Computed values

[r²SCAN+rVV10 + transition-state theory with a kT/h prefactor] a Si dangling bond (backed by three C) near the interface of Al2O3 on 4H-SiC(0001), 0.8 Å into the 4H-SiC from interface 1, the Si face, (0001), of 4H-SiC against Al2O3, total charge 0, reaction: Si• + H2 → Si-H + H (remark: one path at one site in one model; the same calculation in HSE06 missed its lab check): log10(k_forward [s⁻¹]), ZPE included, at 125 °C = 8.0, log10(k_forward [s⁻¹]), ZPE included, at 400 °C = 10.2
[ωB97M-V without VV10//ωB97X-D3(BJ)] gaseous Te(OMe), name: methoxotellurium (remark: not checked against measurements): mean static electronic polarizability volume α′ = 8.71 Å³
[PBEsol ΔSCF on r²SCAN+rVV10 geometries] bare amorphous InGaZnO4, surface Ga atom (bonded to 4 O, and to S of the adsorbate; 1.7 Å below the adsorbate-free surface's top heavy atom) beside intact adsorbed EtSH, coverage 0.86 per nm² (remark: its lab check passed, but had no case like this; one small patch, and a learned potential made the glass; its calibration, in a metal, may not carry over; at best metastable, as a reacted form is lower): Ga 2p3/2 XPS binding energy referred to the vacuum level of the surface before adsorption and calibrated to a single measured peak = 1122.58 eV
[r²SCAN + Landauer transport] Cu at the Σ3(111)[1-10] symmetric tilt CTB of fcc Rh, substitutional (Rh replaced), solute loading 1.33 atoms per nm² (remark: this method missed its lab check on pure metals' clean boundaries; may not be converged): change in specific resistance relative to the clean grain boundary = 0.0603 fΩ m², specific resistance = 0.134 fΩ m², average probability of electron reflection = 22.9 %, Landauer conductance per unit area = 1.707 ×10¹⁵ S/m²
[transition-state theory on rev-vdW-DF2//r²SCAN+rVV10] clean Ru(0001) surface, reaction Ru(cymene)(chd) → Ru(cymene)* + chd* (Ru(cymene)(chd) = (1,3-cyclohexadiene)(p-cymene)ruthenium), supercell area 1.01 nm², p_gas = 10 Pa (remark: this method missed its lab check on sticking probabilities; a higher saddle may lie on the way; crowded by its periodic images): log10(k_rev/s⁻¹) at 250 °C = -0.1, decadic logarithm of the reaction probability per incident molecule at 250 °C = 0.0
[PBE0-D3(BJ) on r²SCAN+rVV10 geometries] a-SiCN:H with 39 at.% H (modeled as Si₃₆N₂₂C₂₈H₅₄), reaction Si-C + H2S → Si-SH + H-C of one molecule with one Si-C bond, at a typical Si–C linkage of 1.84 Å, target Si bonded to 2 N and 2 C, leaving C to 2 H and 2 Si, with Si–C–X angles of 106°, 113° and 114° (remark: the glass is a bond-switching model): computed supercell bandgap at the Γ point prior to insertion of the molecule = 5.67 eV, computed Eg(Γ) of the cell in the reactant complex = 5.67 eV, computed E_LUMO − E_HOMO at Γ for the TS cell = 5.59 eV, computed supercell band gap at Γ in the product state = 5.64 eV
[DFT-r2SCAN] amorphous indium gallium zinc oxide with an atomic ratio of In:Ga:Zn = 2:2:1, In atom (bonded to 5 O at 2.03 to 2.29 Å), no defects, quench #5 (remark: such values missed their lab check, which had only other elements; a learned potential made the glass): QCC C_Q for In-115 = -267 MHz, quadrupole asymmetry parameter η = 0.88
[HSE06-D3(BJ)//r²SCAN+rVV10 with a ωB97M-V cluster correction] Si(100)-(2×1), with one F on each dimer atom, etch step (*Si)SiF3 + *Si-F → *Si + *Si + SiF4(g) (SiF4 leaving, with a neighbour's F; once the site has reacted with 2 F2), 1.18 nm² cell (remark: not checked against measurements): reaction energy to the adsorbed products, before desorption = 0.66 eV
[r²SCAN+rVV10] OH-covered a-SiO₂ with 4.1 OH nm⁻², reaction O-H* + SiMe3(NC4H8) → O-SiMe3* + pyrrolidine (first ligand exchange), 1.45 nm² surface cell (remark: one patch of a glass that a learned potential made): ZPE contribution to the adsorption energy of the precursor state before reaction = -0.04 eV, ZPE(separated products) − ZPE(separated reactants) = 0.05 eV
[LDA on r²SCAN geometries] InAs (space group F-43m), 1/2[1-10](111) slip, shuffle set, p = 2×10²⁰ cm⁻³ (remark: not checked against measurements): γus (normal and lateral relaxation) = 688 mJ/m²
[B2GP-PLYP-D3(BJ)//ωB97X-D3(BJ)] gas-phase dissociation C3H8 → iPr + H, parent molecule: propane (remark: not checked against measurements): bond dissociation energy D_0 = 4.06 eV
[r²SCAN-D4//ωB97X-D3(BJ)] gas-phase ion-pair formation e⁻ + Al(NEt2)2 → Al(NEt2)⁺ + NEt2⁻ + e⁻ (remark: not checked against measurements): thermodynamic threshold energy at 0 K = 8.76 eV
[CCSD(T)//ωB97X-D3(BJ)] reaction Sb(CF₃)Cl₂(g) + e⁻ → SbCl₂(g) + CF₃⁻(g) (remark: not checked against measurements): thermodynamic threshold energy at 0 K = 0.52 eV
[PBEsol + non-self-consistent spin-orbit coupling] Pt (space group Fm-3m), free-standing 2.26 nm thick (111) film, 10 atomic layers, 300 K, current along [10-1] (remark: not checked against measurements): Sharvin conductance per unit width = 45.0 G₀/nm, ballistic conductance per unit cross-sectional area = 1.54 ×10¹⁵ S/m², specific ballistic conductance (G/A) divided by its bulk value = 0.874, conductivity relative to bulk at the same constant relaxation time = 0.728
[r²SCAN + Boltzmann transport with a constant mean free path] La₂RhSi₃ (space group P6/mmm), geometry optimized at the r²SCAN level (remark: this method missed its lab check; the bands' parts of the mean Hall coefficient nearly cancel, so unequal scattering could change even its sign): ordinary Hall coefficient for B ∥ a and ωcτ ≪ 1 at 295 K (RH < 0 for electrons) = -2.21 ×10⁻¹⁰ m³/C, RH (ordinary, B → 0, B ∥ c, T = 295 K, negative if electron-like) = 22.3 ×10⁻¹⁰ m³/C, 295 K ordinary Hall coeff. (low field, avg. over directions, − for electrons, + for holes) = 5.96 ×10⁻¹⁰ m³/C
[rev-vdW-DF2] an adlayer of HCOO on Ir(211), 1.09 nm² cell: surface work function at 8.2 adsorbates/nm² = 4.97 eV, average QTAIM (Bader) charge per adsorbate at 8.2 nm⁻² = -0.48 e, surface work function at 9.1 adsorbates/nm² = 4.78 eV, average QTAIM (Bader) charge per adsorbate at 9.1 nm⁻² = -0.48 e, surface work function at 11.0 adsorbates/nm² = 6.56 eV, average QTAIM (Bader) charge per adsorbate at 11.0 nm⁻² = -0.45 e
[CCSD(T)//ωB97X-D3(BJ)] gaseous SbH2(OiPr), name: dihydrido(isopropoxo)antimony (remark: not checked against measurements; the ion is at best metastable): adiabatic ionization potential = 8.79 eV
[a collision-limit estimate on ωB97M(2)//PBE0-D3(BJ)] the gas-phase reaction MnF → Mn + F (remark: not checked against measurements): log10 k∞ (s⁻¹), upper bound, 200 °C = -34.9, log10 k∞ (s⁻¹), upper bound, 300 °C = -26.2, log10 k∞ (s⁻¹), upper bound, 400 °C = -20.1
[HSE06-D3(BJ)//r²SCAN+rVV10] β-ZrF₄ (100) facet, reaction Zr(CH3)* + F* + Al(CH3)3(g) → Zr(CH3)2* + AlF(CH3)2(g) at a top Zr atom (originally bonded to 6 F), 1.54 nm² surface cell (remark: not checked against measurements): reaction energy for uptake of the ligand = 0.44 eV
[DFT-r2SCAN] (110) PbTe surface (space group Fm-3m), Pb atom 2.24 Å beneath the outermost atom of a slab with a stepped cut, thickness 16.2 Å, in-plane cell 6.54 Å × 9.24 Å: partial charge from Bader analysis = 0.74 e, shortest lead-tellurium distance = 3.081 Å
[DFT-r2SCAN] beta-Si₃N₄, point defect Ge_N, at the N site with 3 Si neighbors (average distance 1.73 Å), spin moment 0 μB in the +1 charge state and 1 μB in the 0 charge state (remark: one charge is never the lowest (negative U); such energies were too low in their lab check): Eem for electron capture at q = +1 (vertical, if radiative) = 0.88 eV, vertical electron photoionization energy of the defect in charge state 0 = 3.21 eV, vertical emission energy for radiative capture of a hole by the defect in charge state 0 = 1.78 eV, optical ionization energy (vertical) for hole detrapping from charge +1 = 4.11 eV
[ωB97M-V//ωB97X-D3(BJ)] gas-phase dissociation RuCp(CO)2⁺ → RuCp(CO)⁺ + CO (remark: not checked against measurements; far from the other functionals): E_diss at 0 K = 1.74 eV
[r²SCAN on r²SCAN+rVV10 geometries] bare α-Al₂O₃ (0001) substrate, surface O atom (bonded to H and 3 Al; 0.1 Å below the adsorbate-free surface's top heavy atom) beside reacted HCl (split into Cl (on Al) and H (on O)), adsorbed at a surface density of 0.73 × 10¹⁴ per cm² (remark: other products may be lower): Q_Bader of O (ground state) = -1.52 e, atoms-in-molecules (AIM) charge on O with the core vacancy present and its charge counted = -0.95 e
[rev-vdW-DF2 on r²SCAN+rVV10 geometries] one K atom on free-standing monolayer 1H-MoS2 with two neighbouring empty S columns (remark: not checked against measurements): ΔE‡ for passage through the sheet, relative to the landing site = 5.24 eV
[r²SCAN + Landauer transport] N at the Σ9 symmetric tilt GB in fcc Cu with boundary plane (221) and tilt axis [1-10], interstitial solute, areal density 2.61 nm⁻² (remark: this method missed its lab check on pure metals' clean boundaries): change in specific resistance relative to the clean grain boundary = 0.371 fΩ m², specific resistance = 0.619 fΩ m², average probability of electron reflection = 41.4 %, Landauer conductance per unit area = 0.6686 ×10¹⁵ S/m²
[DFT-r2SCAN] a-InGaO (In:Ga = 1:1), O atom (bonded to 1 In and 2 Ga; 3.18 Å from the defect) at interstitial H (charge +1; as a hydroxyl; nearest metals Ga at 2.4 Å, In at 2.7 Å, Ga at 2.8 Å, In at 2.9 Å and In at 3.1 Å) (remark: not checked against measurements; a learned potential made the glass; includes a lasting rearrangement of the glass; without the cell's charged background, about 0.2 eV higher per unit of positive charge; with the core hole its sign may differ): O 1s XPS binding energy shift (initial-state approximation) referenced to the mean of all O sites in the defect-free film = 0.25 eV, initial-state O 1s core-level binding energy shift relative to the same atom in the defect-free structure = 0.30 eV
[r²SCAN+rVV10] a-SiOCN containing 11 at.% H (Si₄₀O₄₀N₁₈C₁₀H₁₄ cell), reaction Si-N + NH3 → Si-NH2 + H-N of one molecule with one Si-N bond, at a single typical bond 1.73 Å long, where the attacked Si has 2 Si–O, 1 Si–N and 1 Si–C bonds and the leaving N has 3 N–Si bonds, the reacting one at 116° and 118° to the others (remark: the glass is a bond-switching model; the attacked bond doesn't fully break; a higher saddle may lie on the way): ZPE of the transition state minus that of the free gas and the empty glass = 0.01 eV
[ωB97X-D3(BJ)] gaseous RuF2(CO)⁻, doublet, anion of: carbonyldifluororuthenium: Ru–F distance (center to ligand) = 1.956 Å, ruthenium–carbon distance = 1.748 Å, θ(C–Ru–F) = 102 degrees, θ(F–Ru–F) = 156 degrees
[ωB97M-V//ωB97X-D3(BJ)] gas-phase dissociation SiMeI3⁺ (rearranged) → SiI3⁺ + CH3 (remark: not checked against measurements): E_diss at 0 K = 1.89 eV
[PBEsol on rescaled r²SCAN geometries] RuAl (space group Pm-3m), isolated 0.75 nm thick (100) slab, 5 atomic layers, Al-terminated on both sides, ordered H adlayer of 5.6 atoms/nm² on the top surface, T = 300 K, transport along [011] (remark: not checked against measurements): conductance per unit width in the ballistic limit (Fermi energy shifted by -0.2 eV) = 7.43 G₀/nm, conductance per unit width in the ballistic limit (Fermi energy shifted by -0.1 eV) = 5.99 G₀/nm, conductance per unit width in the ballistic limit (Fermi energy shifted by +0.1 eV) = 4.79 G₀/nm, conductance per unit width in the ballistic limit (Fermi energy shifted by +0.2 eV) = 4.63 G₀/nm
[HSE06 on r²SCAN geometries] ZnTe (space group F-43m), 1/2[1-10](111) slip, shuffle-type slip plane (remark: not checked against measurements): γus (normal and lateral relaxation) = 671 mJ/m²
[PBE0-D3(BJ)] gas-phase reaction ZrI(OMe)3 → Zr(OMe)3 + I (remark: not checked against measurements): bond dissociation enthalpy, ΔH_298 = 355.6 kJ mol⁻¹, reaction entropy at 298 K and 1 bar = 149 J/(mol K)